1. CH3CHI* on Ir(111) at an acac precoverage of 3.1 nm⁻², 1.61 nm² cell, acac: acetylacetonate: rev-vdW-DF2 (remark: the layer rearranges into a higher form than its reference, and a lower one may exist; the layer has a lower arrangement that the search missed; the search may have missed a lower arrangement of the layer) nearest-neighbour C_ads–Ir_surf distance 2.04 Å, nearest-neighbour I_ads–Ir_surf distance 2.67 Å, longest C–H bond in the adsorbed species 1.11 Å, C–C bond distance in the adsorbate 1.51 Å, adsorbate C–I bond length 2.31 Å